Task: estimate the r²SCAN result for the neutral oxygen vacancy (V_{O}) in BaSrMgTaO₆ [F-43m] (40-atom simulation cell).
Answer: avg. 1NN radial relaxation around the defect (+ outward, − inward) 0.139 angstrom and displacement d_max of the most displaced host atom 0.252 angstrom

Task: estimate the DFT-LDA result for Sc4SnBiN2 [P-6m2] (remark: doubtful: it includes the strain energy of another functional's geometry).
Answer: formation energy per atom -1.53 eV per atom